{"compound": "rhombohedral NaInS2(10-11) grown on hexagonal MoSe2(0001)", "method": "r²SCAN+rVV10", "work of separation [J m⁻²]": 0.285, "minimum distance across the interface d_min [Å]": 3.01, "interface dipole [eV]": -0.311}
{"compound": "tetragonal Cu2ZnGeSe4(001) grown on cubic BaSnO3(100)", "method": "r²SCAN+rVV10", "work of separation [J m⁻²]": 0.854, "minimum distance across the interface d_min [Å]": 1.95, "interface dipole [eV]": -0.321}
{"compound": "tetragonal NbPd3(112) grown on orthorhombic PbBr2(001)", "method": "r²SCAN+rVV10", "remark": "this method failed a lab check: work of separation", "work of separation [J m⁻²]": 0.979}
{"compound": "bcc Na(110) grown on hexagonal Be(0001)", "method": "r²SCAN+rVV10", "work of separation [J m⁻²]": 1.47, "minimum distance across the interface d_min [Å]": 2.61, "work function of the film minus that of the substrate [eV]": -2.46}
{"compound": "cubic GaAs(110) grown on orthorhombic NiFe2O4(100) [spinel (110)]", "method": "r²SCAN+rVV10", "work of separation [J m⁻²]": 1.36, "minimum distance across the interface d_min [Å]": 1.92, "interface dipole [eV]": -0.207}
{"compound": "orthorhombic Pd7Se4(100) grown on fcc Au(111)", "method": "r²SCAN+rVV10", "work of separation [J m⁻²]": 1.89, "minimum distance across the interface d_min [Å]": 2.64, "work function of the film minus that of the substrate [eV]": -0.262}
{"compound": "δ-NbN(100) grown on cubic GaN(100)", "method": "r²SCAN+rVV10", "remark": "this method failed a lab check: work of separation", "work of separation [J m⁻²]": 4.13}
{"compound": "hexagonal Sc5Ge3(10-10) grown on hexagonal WC(10-11)", "method": "r²SCAN+rVV10", "work of separation [J m⁻²]": 3.85, "minimum distance across the interface d_min [Å]": 2.38, "work function of the film minus that of the substrate [eV]": -1.16}
{"compound": "R-3m KHoS2(0001) on I-42d AgAlSe2(110), fit 2", "method": "r²SCAN+rVV10", "work of separation [J m⁻²]": 0.234, "minimum distance across the interface d_min [Å]": 3.21, "interface dipole [eV]": -2.00}
{"compound": "bcc Nb(110) grown on tetragonal YSi2(103)", "method": "r²SCAN+rVV10", "work of separation [J m⁻²]": 3.61, "minimum distance across the interface d_min [Å]": 2.49, "work function of the film minus that of the substrate [eV]": 0.297}
{"compound": "P4/nmm BaHfN2(001) on Pm-3m BaZrO3(100), fit 3", "method": "r²SCAN+rVV10", "work of separation [J m⁻²]": 1.12, "minimum distance across the interface d_min [Å]": 2.24, "interface dipole [eV]": -1.72}
{"compound": "tetragonal ZnGeP2(110) grown on hexagonal BN(0001)", "method": "r²SCAN+rVV10", "work of separation [J m⁻²]": 0.266, "minimum distance across the interface d_min [Å]": 3.31, "interface dipole [eV]": 0.298}
{"compound": "Fm-3m Pb(111) on Fm-3m GeTe(100)", "method": "r²SCAN+rVV10", "remark": "this method failed a lab check: work of separation", "work of separation [J m⁻²]": 0.661}
{"compound": "CsCl-type PrHg(100) grown on rock-salt LiF(100)", "method": "r²SCAN+rVV10", "remark": "this method failed a lab check: work of separation", "work of separation [J m⁻²]": 0.309}
{"compound": "cubic TiN(100) grown on tetragonal Ba4Sb2O(001)", "method": "r²SCAN+rVV10", "remark": "this method failed a lab check: work of separation", "work of separation [J m⁻²]": 0.584}
{"compound": "cubic TiRu(110) grown on pyrochlore Ca2Nb2O7(110)", "method": "r²SCAN+rVV10", "remark": "this method failed a lab check: work of separation", "work of separation [J m⁻²]": 1.88}
{"compound": "Fm-3m Co2FeSi(110) on P4mm BaTiO3(110)", "method": "r²SCAN+rVV10", "remark": "this method failed a lab check: work of separation", "work of separation [J m⁻²]": 1.38}
{"compound": "tetragonal Sn(100) grown on hexagonal LaGa2(10-12), lattice match 4", "method": "r²SCAN+rVV10", "work of separation [J m⁻²]": 1.74, "minimum distance across the interface d_min [Å]": 2.76, "work function of the film minus that of the substrate [eV]": 1.58}
{"compound": "Mo(110) on HfO2(001) (tetragonal zirconia structure)", "method": "r²SCAN+rVV10", "remark": "this method failed a lab check: a work of adhesion's change between two substrates", "work of separation [J m⁻²]": 2.12, "W_adh (upper limit 2 × metal surface energy) [J m⁻²]": 2.12, "wetting angle θ [deg]": 112}
{"compound": "orthorhombic V3B4(110) grown on hexagonal Cr2AlC(10-10)", "method": "r²SCAN+rVV10", "work of separation [J m⁻²]": 3.00, "minimum distance across the interface d_min [Å]": 2.05, "work function of the film minus that of the substrate [eV]": 0.328}
{"compound": "tetragonal Ca2ZnN2(001) grown on cubic SrTiO3(100)", "method": "r²SCAN+rVV10", "work of separation [J m⁻²]": 1.33, "minimum distance across the interface d_min [Å]": 1.97, "interface dipole [eV]": -2.93}
{"compound": "tetragonal TiH2(112) grown on orthorhombic YF3(010)", "method": "r²SCAN+rVV10", "remark": "this method failed a lab check: work of separation", "work of separation [J m⁻²]": 0.961}
{"compound": "hexagonal NiSb(10-10) grown on fcc Cu(100)", "method": "r²SCAN+rVV10", "work of separation [J m⁻²]": 1.91, "minimum distance across the interface d_min [Å]": 2.50, "work function of the film minus that of the substrate [eV]": 0.145}
{"compound": "I4/mcm W5Si3(100) on Ia-3 Sc2O3(100)", "method": "r²SCAN+rVV10", "remark": "this method failed a lab check: work of separation", "work of separation [J m⁻²]": 2.04}
{"compound": "monoclinic La2Si2O7(001) grown on rhombohedral CrCl3(0001)", "method": "r²SCAN+rVV10", "work of separation [J m⁻²]": 0.246, "minimum distance across the interface d_min [Å]": 3.03, "interface dipole [eV]": 0.231}
{"compound": "C49 ZrSi2(001) grown on rhombohedral LiNbO3(11-20)", "method": "r²SCAN+rVV10", "remark": "this method failed a lab check: work of separation", "work of separation [J m⁻²]": 1.47}
{"compound": "Pm-3m LiTl(111) on Fm-3m Ir(111)", "method": "r²SCAN+rVV10", "work of separation [J m⁻²]": 2.88, "minimum distance across the interface d_min [Å]": 2.54, "work function of the film minus that of the substrate [eV]": -2.41}
{"compound": "rock-salt LiF(100) grown on kesterite Cu2ZnSnS4(001), lattice match 2", "method": "r²SCAN+rVV10", "work of separation [J m⁻²]": 0.406, "minimum distance across the interface d_min [Å]": 2.05, "interface dipole [eV]": -1.01}
{"compound": "Amm2 BaTiO3(100) on Fm-3m RbF(100)", "method": "r²SCAN+rVV10", "work of separation [J m⁻²]": 1.72, "minimum distance across the interface d_min [Å]": 2.07}
{"compound": "P-421m BaTe3(100) on P4mm BaTiO3(210), fit 2", "method": "r²SCAN+rVV10", "work of separation [J m⁻²]": 0.682, "minimum distance across the interface d_min [Å]": 2.57, "interface dipole [eV]": 1.21}
{"compound": "Pmn21 Ag3PS4(100) on P42/mnm SnO2(110)", "method": "r²SCAN+rVV10", "work of separation [J m⁻²]": 0.945, "minimum distance across the interface d_min [Å]": 2.31, "interface dipole [eV]": -1.13}
{"compound": "Pm-3m BaSnO3(100) on Fd-3m Si(110), fit 2", "method": "r²SCAN+rVV10", "work of separation [J m⁻²]": 2.68, "minimum distance across the interface d_min [Å]": 1.66, "interface dipole [eV]": -1.01}